Calculated properties

Q: What does HSE give for Y substituting for Al neighboring Y substituting for Al (Y_Al–Y_Al) in alpha-aluminium oxide (R-3c) (charge -1, spin 1/2, about C1 symmetry, nucleus: Al with 6 O at 1.79 to 2.05 Å, 4.91 Å from the atom with the most spin) (remark: the isotropic part lacks core polarization)?
A: The isotropic hyperfine parameter a for ²⁷Al is 47.8 MHz and the ²⁷Al anisotropic hyperfine constant b (A∥ = a + 2b) is 1.93 MHz.

Task: estimate the ωB97M-V/C-PCM//B3LYP-D4 with no outer waters result for the equilibrium in water between reactants [Sb(OH)6]⁻ + H4SiO4 and products [Sb(H3SiO4)(OH)5]⁻ + H2O (ligand, in any protonation state: silicate) (remark: not checked against measurements, and ωB97M-V/SMD's mean absolute error on binding constants is 9.3 log units).
Answer: log Keq at 25 °C 3.8

Q: What does r²SCAN give for a Ga atom (bonded to 4 O; 3.53 Å from the defect) at an O vacancy holding one H (charge +1; as H on metal; the missing O was bonded to 2 In and 1 Ga; nearest metals Ga at 1.9 Å, In at 2.7 Å, Ga at 3.0 Å, Ga at 3.2 Å and In at 3.2 Å) in amorphous ternary oxide containing indium and gallium in a mole ratio of 1 to 2 (remark: such values missed their lab check; a learned potential made the glass)?
A: The C_Q (e²qQ/h) of ⁷¹Ga is 19.3 MHz and the EFG asymmetry parameter η is 0.66.

Task: estimate the B2GP-PLYP-D3(BJ)//ωB97X-D3(BJ) result for the gas-phase dissociation NbCl5(OMe2) → NbCl5 + Me2O (remark: not checked against measurements).
Answer: bond dissociation energy (BDE) at 0 K 0.83 eV